SnGeSi4O12 (space group #21) by SevenNet-0 (machine-learned potential) => maximum zone-centre vibrational frequency of the computational cell 1186 cm-1
ordered In0.25Al0.75As (space group #215) by PET-OMat-S (machine-learned potential) => maximum zone-centre vibrational frequency of the computational cell 350.9 cm-1
ordered Hf0.5Zr0.5SiSe0.75S0.25 (space group #107) by PBE => maximum zone-centre vibrational frequency of the computational cell 401.3 cm-1, mixing energy relative to HfZrSi2S2 and HfZrSi2Se2 in the P4mm structure 7.471 meV/atom
ordered InSb0.5As0.5 (space group #115) by PBE => maximum zone-centre vibrational frequency of the computational cell 186.6 cm-1, mixing energy relative to InAs and InSb in the F-43m structure 20.91 meV/atom
CsSrI3 (space group P1) by PET-OMat-S+D3(BJ) (machine-learned potential) (remark: doubtful) => maximum zone-centre vibrational frequency of the computational cell 145.9 cm-1
La2Zn6Sn2Ge (space group #38) by PET-OMat-S (machine-learned potential) => maximum zone-centre vibrational frequency of the computational cell 223.3 cm-1, mixing energy relative to La2Zn6Ge3 and La2Zn6Sn3 in the P-62m structure 6.912 meV/atom
ordered Cd0.25Hg0.75Br2 (space group #25) by MACE-MPA-0+D3(BJ) (machine-learned potential) => maximum zone-centre vibrational frequency of the computational cell 180.2 cm-1
ordered PbPtS1.5Se2.5, nanosheet by PET-OMat-S (machine-learned potential) => maximum zone-centre vibrational frequency of the computational cell 307.4 cm-1